band alignment in G0W0 (on r2SCAN's bands) gives the triclinic ordered Ga0.5Al0.5AsO4(010) surface (space group P-1) an IP (G0W0) of 10.72 eV and an EA (G0W0) of 5.64 eV.
derived from HSE06, and from the study of doping limits (r2SCAN+rVV10, against HSE06's band edges) gives tetragonal Cd2TeI2 (space group I-4m2) an energy span from the hole-doping limit to the electron-doping limit of 1.84 eV.
r²SCAN predicts that LiAlSnSiN4 (space group Pc) has an elastic shear modulus of 97 GPa and an E of 242 GPa.
r2SCAN+rVV10 gives the defect chalcopyrite cadmium thiogallate(100) surface (space group I-4) a γ_surf of 0.73 J/m2.
r²SCAN gives the H interstitial in monoclinic FeCoP2 (space group P21/m) an interstitial hydrogen binding energy of -1.17 eV, a ΔV on adding one H atom of 2.6 Å^3 and a ΔM_tot of the cell on adding one H atom of 0.11 Bohr magnetons.
r²SCAN gives monoclinic BeZnSi2As4 (space group Pc) a magnetic moment per atom of 0.00 μB per atom.
r²SCAN predicts that Li8Ti12B32I (space group R-3m) has a surface energy weighted by Wulff facet area fractions of 0.51 J/m2, a percentage area of the main crystallographic form in the equilibrium habit of 86 %, an equilibrium morphology flatness of 13.42, an elongation of the Wulff polyhedron of 1 and a degree of sphericity of the equilibrium crystal habit of 0.38.
r²SCAN gives orthorhombic FeNi2 (space group Pmma) a heat of formation of -0.12 eV/atom.
r²SCAN predicts that tetragonal Cd2GaTaN4 (space group I-4) has a heat of formation of -0.48 eV/atom.
r²SCAN gives trigonal Nd4O5Se (space group P-3m1) a bulk modulus B0 of 122 GPa.
r²SCAN predicts that rhombohedral mercury titanate (HgTiO3) (space group R3c) has a crystallographic density Dx of 8.54 g/cm3, an E_compound − E_competing phases of 70 meV atom⁻¹ and a cohesive energy of 4.82 eV/atom.
HSE gives GaTiF6 (space group P-1) a calculated electronic band gap of 3.38 eV.
r²SCAN predicts that monoclinic LiSr3AlAs2Se2 (space group P2/m) has a high-frequency dielectric constant ε∞ (r2SCAN) of 6.19.
r²SCAN predicts that rhombohedral Hg3Hf6N4 (space group R-3m) has a magnetic moment per atom of 0.00 μB per atom.
r²SCAN predicts that cubic BaSc15C10 (space group Im-3m) has a volume of 16.6 Å3/atom.
G0W0 with spin-orbit coupling predicts that Mg4Te3Se (space group I-42m) has a calculated electronic band gap of 3.79 eV.